According to HSE06, Y_Mo point defect in suspended monolayer 2H-MoTe2 (remark: such values missed their lab check) has a (−1/−2) double acceptor level above the valence band of 1.37 eV, a (−1/−2) double acceptor level below the conduction band of 0.20 eV and a (-1/-2) charge transition level relative to the vacuum level of -3.85 eV.
According to r²SCAN with HSE06 band edges + a polaron self-interaction correction, a strontium-on-gallium substitution (SrGa) in wurtzite gallium mononitride (space group P6_3mc) (remark: may be too deep; a charge may not be stable; the host's gap may be too narrow; this method missed its lab check) has an acceptor ionization energy (0/−1) of 0.97 eV and a (0/−1) acceptor level below the conduction band of 2.24 eV.
At the DD-r²SCAN level, carbon at a substitutional site neighboring an interstitial fluorine atom (C_Si–F_i) in diamond cubic elemental silicon (ground-state configuration in each charge state) shows a (+1/−1) transition level above the valence band of 0.81 eV, a linear pressure coefficient of ε(+1/-1) − E_VBM of -18 meV/GPa and a pressure coefficient of the (+1/-1) transition level relative to the conduction band, as depth below the CBM of 1 meV/GPa.
At the r²SCAN with HSE06 band edges + a polaron self-interaction correction level, an indium-on-silicon substitution (InSi) in beta-trisilicon tetranitride (remark: the host's gap may be too narrow; this method missed its lab check) shows an acceptor ionization energy (0/−1) of 1.04 eV and a (0/−1) acceptor level below the conduction band of 4.73 eV.
According to HSE06, Ru on Al's site in YAG (Y3Al5O12) (space group Ia-3d) (on the 16a site with 6 O neighbours at a mean 1.92 Å) (remark: less sure for a partly filled d or f shell; the host's gap may be too narrow) has a (+2/+1) double donor level above the valence band of 1.62 eV, a (+2/+1) double donor level below the conduction band of 4.67 eV, a (+1/0) donor level above the valence band of 2.96 eV, a donor ionization energy (+1/0) of 3.33 eV, an acceptor ionization energy (0/−1) of 4.38 eV and a (0/−1) acceptor level below the conduction band of 1.92 eV.
According to DD-RSH-CAM, Cr on Zr's site in HfZrO4 (space group P-1) (an ordered alloy) (remark: less sure for a partly filled d or f shell; this method missed its lab check) has a (+1/0) donor level above the valence band of 0.70 eV, a donor ionization energy (+1/0) of 5.82 eV, an acceptor ionization energy (0/−1) of 1.45 eV, a (0/−1) acceptor level below the conduction band of 5.07 eV, a (−1/−2) double acceptor level above the valence band of 5.00 eV and a (−1/−2) double acceptor level below the conduction band of 1.52 eV.
According to rev-vdW-DF2, In_Se point defect in suspended monolayer 2H-WSe2 (remark: such values missed their lab check) has a (+1/0) donor level above the valence band of 0.43 eV, a donor ionization energy (+1/0) of 1.16 eV, a (+1/0) charge transition level relative to the vacuum level of -4.88 eV, an acceptor ionization energy (0/−1) of 1.42 eV, a (0/−1) acceptor level below the conduction band of 0.18 eV and a (0/-1) charge transition level relative to the vacuum level of -3.89 eV.
According to r²SCAN+rVV10 with HSE06 band edges, interstitial N in ZnTe (space group F-43m) (remark: a lower state may be missing; spin-orbit coupling matters here, and is left out; a charge may not be stable) has a (−1/−3) transition level above the valence band of 2.06 eV and a (−1/−3) transition level below the conduction band of 0.26 eV.
At the HSE06 level, P on Nb's site in B-Nb2O5 (space group C2/c) (remark: a charge may not be stable; the host's gap is unsure) shows a (0/−2) transition level above the valence band of 3.90 eV and a (0/−2) transition level below the conduction band of 0.27 eV.
At the DD-RSH-CAM level, a carbon-on-oxygen substitution (CO) in α-beryllium monoxide (remark: the host's gap may be too wide) shows a (−1/−2) double acceptor level above the valence band of 6.46 eV and a (−1/−2) double acceptor level below the conduction band of 5.21 eV.
According to rev-vdW-DF2, Se_Sn in a puckered SnSe single layer without substrate (remark: a shallow level, mostly set by the cell's size; depends on the cell's size; the same atoms are lower as another defect; one charge is never the lowest in HSE06 (negative U); an unsure charge correction; such values missed their lab check) has a (−1/−2) double acceptor level above the valence band of 0.51 eV, a (−1/−2) double acceptor level below the conduction band of 0.50 eV and a (-1/-2) charge transition level relative to the vacuum level of -4.02 eV.
At the r2SCAN level, a cadmium-on-aluminum substitution (CdAl) in wurtzite aluminium nitride (space group P6_3mc) (ground-state configuration in each charge state) (remark: not checked against measurements) shows a (+1/0) donor level above the valence band of 0.05 eV, a linear pressure coefficient of ε(+1/0) − E_VBM of -2 meV/GPa and a pressure coefficient of the (+1/0) transition level relative to the conduction band, as depth below the CBM of 44 meV/GPa.